DFT results

RbNa2SbSeS3 [Cm], on the lattice of CsNa2SbSeS3 by PBEsol => lowest zone-center optical phonon frequency (negative if imaginary) 51.94 cm-1, mean electronic dielectric constant ε∞ 4.075, directionally averaged long-wavelength refractive index 2.019
LiIrS2 [P-3m1] by LDA => lowest zone-center optical phonon frequency (negative if imaginary) 171.7 cm-1
Sr2CaInO [P4/mmm] by PBEsol => lowest zone-center optical phonon frequency (negative if imaginary) 76.38 cm-1, ρab (phonon-limited, 300 K) 54.67 μΩ cm, e-ph resistivity at 300 K (I ∥ c) 36.77 μΩ cm, electron-phonon coupling strength λ 0.278, mean free path le of conduction electrons at 300 K 7.262 nm
Sr2CN2F2 [P-3m1], +0.5% uniaxial strain along [1-100] by HSE06 => lowest zone-center optical phonon frequency (negative if imaginary) 72.01 cm-1
TaZn2Al [P4/mmm] by r2SCAN => lowest zone-center optical phonon frequency (negative if imaginary) 147.6 cm-1
chalcopyrite CdSnAs2, -1.5% biaxial strain in the (100) plane, other dimensions held by PET-OMat-S (machine-learned potential) => lowest zone-center optical phonon frequency (negative if imaginary) 32.50 cm-1
Fe2CrCSn [P4/mmm], +1.5% uniaxial strain along [001] by HSE06 (remark: doubtful) => lowest zone-center optical phonon frequency (negative if imaginary) 117.2 cm-1
CdZn3SeTe3 [Amm2], +1% biaxial strain in the (010) plane, other dimensions held by r2SCAN => lowest zone-center optical phonon frequency (negative if imaginary) 40.41 cm-1
Cs2WOCl5 [I4mm] by MACE-MPA-0 (machine-learned potential) => lowest zone-center optical phonon frequency (negative if imaginary) -25.11 cm-1
ilmenite-type ZnSnO3 by r2SCAN => lowest zone-center optical phonon frequency (negative if imaginary) 118.4 cm-1, mean electronic dielectric constant ε∞ 4.254, directionally averaged long-wavelength refractive index 2.062, optical birefringence (extraordinary minus ordinary) -0.071
NbV2C [Cmcm] by SevenNet-l3i5 (machine-learned potential) => lowest zone-center optical phonon frequency (negative if imaginary) 119.6 cm-1
Y2CuAgSn [Amm2], at 4 GPa by PET-OMAD-S (machine-learned potential) => lowest zone-center optical phonon frequency (negative if imaginary) 91.08 cm-1
BeCd3S2Se2 [R3m] by r2SCAN => lowest zone-center optical phonon frequency (negative if imaginary) 28.48 cm-1
InGa2P2As [I-4m2] by GFN1-xTB (tight binding) => lowest zone-center optical phonon frequency (negative if imaginary) 61.82 cm-1
GaSeBr [P21/m], on the lattice of GaSeCl by HSE06+D3 => lowest zone-center optical phonon frequency (negative if imaginary) 45.93 cm-1
ZrTiPd [P4/nmm], -0.8% biaxial strain in the (001) plane by PBEsol => lowest zone-center optical phonon frequency (negative if imaginary) 86.93 cm-1